DFT results

When AgCu2 (I4/mmm) is calculated with PBEsol, the mean atomic volume is 13.2 Å³/atom.
We ran r2SCAN+D3(BJ)-ATM on rhombohedral SrCO3 (strontium carbonate) (R3m, No. 160) and found that its average electron effective mass is 0.88 m_e.
We ran r2SCAN+rVV10 on trigonal BeZn2Te3 (P3m1, No. 156) and found that its calculated E_g^dir is 2.260 eV.
We ran r²SCAN on monoclinic Pd2Au (C2/c, No. 15) and found that its d_min(Au–any atom) is 2.791 Å.
We ran PBEsol on monoclinic SrMgO4 (C2, No. 5) (remark: without LO-TO splitting) and found that its ω_max(Γ) is 866 1/cm.
When orthorhombic Pb2CdS3 (Immm, No. 71) (biaxial ε_∥ = +4.5%, (001) plane) is calculated with SG4, the mean atomic volume is 24.9 Å³/atom.
When monoclinic K2Y2SeS3 (Cm, No. 8) is calculated with PET-OMat-S (machine-learned potential), the formation energy per atom is -1.83 eV/atom.
We ran AM05 on In8PAs7 (R3m) (remark: doubtful: it includes the strain energy of another functional's geometry) and found that its formation energy per atom is -0.21 eV/atom.